{"formula": "bilayer of a-HfO2 on top of a-InGaZnO4", "case": "mean line of the regular O atoms inside the amorphous InGaZnO4 in a stack", "xc": "PBEsol ΔSCF on HSE06 geometries", "remark": "one small model of the interface", "core-level O 1s binding energy (from the valence band maximum of amorphous InGaZnO4, calibrated to one measured line) [eV]": 528.93}
{"formula": "amorphous Al2O3 with 7.2 OH per nm²", "case": "reaction Mo(CO)6 → Mo(CO)5* + CO at a full inhibitor layer of butanoic acid (bound by nPrCOOH + OH* → C4H7O2* + H2O; 4.5 per nm²), less one molecule per cell,, 1.11 nm² cell, gas at 10 Pa", "xc": "transition-state theory on optB88-vdW//r2SCAN+rVV10", "remark": "not checked against measurements; an unconfirmed saddle; one patch of a glass that a learned potential made; the reference layer relaxed to a lower form; the slab has a lower form; with estimated vibrations", "log10 of the rate constant of the reaction from the adsorbed state in s⁻¹ (250 °C)": -8.6}
{"formula": "clean TiN (100) facet", "case": "RuO4 adsorbed on a full inhibitor layer of butylamine (bound by BuNH2 → C4H10N* + ½ H2; 5.6 per nm²), slab cell with a surface area of 1.78 nm²", "xc": "transition-state theory on rev-vdW-DF2//r2SCAN+rVV10", "remark": "not checked against measurements; its electronic state is in doubt; with estimated vibrations", "Arrhenius activation energy of molecular desorption (250 °C) [eV]": 1.83, "log10 of the rate constant of molecular desorption in s⁻¹ (150 °C)": -4.0, "log10 of the rate constant of molecular desorption in s⁻¹ (250 °C)": 0.2, "log10 of the rate constant of molecular desorption in s⁻¹ (350 °C)": 3.0}
{"formula": "bare rutile SnO2(110)", "case": "ordered monolayer of the thiol C4H10S (R-SH → RS* + H*, R = butyl, H* on a surface anion), 4.66 molecules per square nanometre, with 2 in the computational cell", "xc": "rev-vdW-DF2", "remark": "this kind of calculation missed its lab check; sensitive to the slab's thickness; such changes were mostly too negative; the slab's gap closes, so charge may pass between its sides", "change in work function on coating (the step in the vacuum level, with no band bending) [eV]": -2.52}
{"formula": "amorphous oxide with a metal composition of In:Ga:Zn = 3:1:1", "case": "O atom (bonded to 2 In and 1 Zn; 3.06 Å from the defect) at interstitial H (charge -1; as a hydroxyl; nearest metals In at 2.7 Å, In at 2.8 Å, In at 2.9 Å, In at 3.0 Å and Zn at 3.1 Å)", "xc": "LAK on r2SCAN geometries", "remark": "such values missed their lab check; a learned potential made the glass; metals trap two of the electrons, and in HSE06 such forms are almost never as stable as charge +1; includes a lasting rearrangement of the glass", "quadrupole coupling C_Q of ¹⁷O [MHz]": 4.20}
{"formula": "a-HfO2 with a surface OH coverage of 6.7 per nm²", "case": "full inhibitor layer of butylphosphonic acid (bound by BuPO3H2 + OH* → PC4H10O3* + H2O), 1.19 nm² supercell, coverage of 3.3 molecules/nm²", "xc": "r2SCAN+rVV10", "remark": "one patch of a glass that a learned potential made; sensitive to the site; some protons have moved", "highest occupied level of the slab (relative to vacuum) [eV]": -5.85, "lowest unoccupied level of the slab (relative to vacuum) [eV]": -1.53}
{"formula": "gas-phase dissociative electron attachment e⁻ + InH3(NCMe) → InH2(NCMe)⁻ (as loosely held pieces) + H", "case": "NCMe: acetonitrile", "xc": "CCSD(T)//ωB97X-D3(BJ)", "remark": "not checked against measurements", "thermochemical threshold energy at 0 K [eV]": 1.68}
{"formula": "Al(N(CH3)2)(C2H5) adsorbed on Al-terminated Al3Ta(110)", "xc": "optB88-vdW//rev-vdW-DF2", "remark": "the same calculation in rev-vdW-DF2 missed its lab check", "formation energy (against Al(s), CH4(g), NH3(g) and H2(g)) [eV]": 1.24}